RbPu2F8 (space group No. 12) by r2SCAN+U → resistivity times mean free path along worst axis 344 ×10⁻¹⁶ Ω m², spin polarisation of current 100 %
SbP3O9 (space group No. 20) by r²SCAN (remark: elastically unstable) → elastic constant (C11) 68.1 GPa, elastic constant (C12) 26.6 GPa, elastic constant (C13) 29.2 GPa, elastic constant (C22) 73.2 GPa, elastic constant (C23) 24.2 GPa, elastic constant (C33) 99.8 GPa
Tl3Ni2PaO6 (space group No. 12) by r2SCAN+U → electron density of states mass 1.2 m_e, effective density of conduction states at 300 K 3.4e+19 per cm³, distance to the next conduction band of its spin 0.18 eV, hole mass 1.7 m_e, hole density of states mass 2.8 m_e, effective density of valence states at 300 K 1.2e+20 per cm³
aravaipaite (Pb3AlF9·H2O) (space group No. 2) by r²SCAN → electron density of states mass 1.7 m_e, effective density of conduction states at 300 K 5.4e+19 per cm³, distance to the next conduction band 0.05 eV, hole mass 24 m_e, hole density of states mass 13 m_e, effective density of valence states at 300 K 1.1e+21 per cm³
LuScO3 (space group No. 185) by r²SCAN → mean Bader basin volume (Lu) 11.8 Å³, mean Bader basin volume (Sc) 9.1 Å³, mean Bader basin volume (O) 14.6 Å³
MnPd3Pt12 (space group No. 123) by r²SCAN → states at the Fermi level per eV per atom of its element (Mn 3d) 0.19, states at the Fermi level per eV per atom of its element (Pd 4d) 1.47, states at the Fermi level per eV per atom of its element (Pt 5d) 1.33
PtAg3Au12 (space group P4/mmm) by r²SCAN → permittivity at 633 nm (ε1) -11, permittivity at 633 nm (ε2) 6.6
BaSrF4 (space group I41/amd) by r²SCAN → electron mass (in the ab plane) 0.53 m_e, electron mass (along c) 0.52 m_e
Rb2K3CuAs2 (space group P63/mmc) by r2SCAN+rVV10 → electron density of states mass 0.27 m_e, effective density of conduction states at 300 K 3.5e+18 per cm³, distance to the next conduction band 0.83 eV, hole mass 3.1 m_e, hole density of states mass 8.3 m_e, effective density of valence states at 300 K 6e+20 per cm³
Cu4OF5 (space group No. 13) by r2SCAN+U → electrons per atom (filled shells, Cu 3d) 9.3, band centre from the valence band top (filled shells, Cu 3d) -3.94 eV, electrons per atom (filled shells, O 2p) 5.2, band centre from the valence band top (filled shells, O 2p) -4.60 eV, electrons per atom (filled shells, F 2p) 5.7, band centre from the valence band top (filled shells, F 2p) -5.84 eV
Rb3Mo2Cl9 (space group No. 194) by r2SCAN+U+rVV10 → field gradient Vzz (Mo) -0.128 ×10²¹ V/m², field gradient's asymmetry (Mo) 0.15, quadrupole coupling size (Mo) 0.068 MHz, highest NQR line (Mo) 0.020 MHz
TiV2O7 (space group Pa-3) by r²SCAN → gap slope with pressure 24.8 meV/GPa, calculated gap slope with log volume -1.68 eV, calculated least direct gap slope with log volume -1.34 eV, hydrostatic bulk modulus 67.9 GPa
MgSb4Se7 (space group P-3m1) by r2SCAN+rVV10 → electrons per atom (filled shells, Sb 5s) 1.9, band centre from the valence band top (filled shells, Sb 5s) -8.76 eV, electrons per atom (filled shells, Sb 5p) 2.5, electrons per atom (filled shells, Se 4p) 4.6, band centre from the valence band top (filled shells, Se 4p) -3.15 eV
C16H16NOP (space group No. 4) by r2SCAN+rVV10 → electron density of states mass 13 m_e, effective density of conduction states at 300 K 1.2e+21 per cm³, distance to the next conduction band 0.00 eV, hole mass 24 m_e, hole density of states mass 14 m_e, effective density of valence states at 300 K 1.3e+21 per cm³
LaNiO3 (space group P4/mbm) by r2SCAN+U → site moments (Ni) 1.18 μB
VMo2Cr6 (space group C2/m) by r²SCAN → states at the Fermi level 0.34 per eV per atom